Calculated properties

Si(111) with one F bonded to every outermost Si atom, etch step (*Si)3SiF + H(g) → (*Si)2SiHF + *Si• (H• breaking the Si-Si back bond), periodic surface cell, 1.15 nm² in area by transition-state theory on RPBE//r2SCAN+rVV10 (remark: r2SCAN+rVV10 missed its lab check on barriers; semilocal DFT tends to lower or remove radicals' barriers; the saddle may be that of another motion) -> log10 of the reaction rate per free site (s⁻¹) from the gas at 1 Torr and 25 °C 2.4, log10 of the reaction rate per free site (s⁻¹) from the gas at 1 Torr and 250 °C 3.7, log10 of the reaction rate per free site (s⁻¹) from the gas at 1 Torr and 600 °C 4.3
clean Si(001)-2×1 with a single Ge atom at the nearest non-bonded equivalent surface site, reaction GeH4(g) → GeH3* + H* (dissociative adsorption) at the two atoms of one dimer (bare Si and bare Si), slab model with a 2.36 nm² lateral cell by transition-state theory on r2SCAN+rVV10 (remark: this method missed its lab check on barriers) -> log10 of the reaction rate per free site in s⁻¹ from the gas at 1 Torr and 400 °C 3.2, log10 of the reaction rate per free site in s⁻¹ from the gas at 1 Torr and 600 °C 3.2, log10 of the reaction rate per free site in s⁻¹ from the gas at 1 Torr and 800 °C 3.2, log10 of the reaction rate per free site in s⁻¹ from the gas at 1 Torr and 1000 °C 3.3, base-10 logarithm of the rate constant (s⁻¹) at 400 °C, with the adsorbed state as the initial state 9.3, base-10 logarithm of the rate constant (s⁻¹) at 600 °C, with the adsorbed state as the initial state 10.0